DFT results

Calculations on Mg2GeSiO6 (space group R3) with SevenNet-0+D3(BJ) (machine-learned potential) yield a lowest optical phonon at the zone centre (negative if imaginary) of 230.7 cm⁻¹.
With DFT (PBEsol), we obtain for Ti2Si3C5 (space group P3m1) (+1% uniaxial strain along [0001]) a lowest optical phonon at the zone centre (negative if imaginary) of 82.60 cm⁻¹.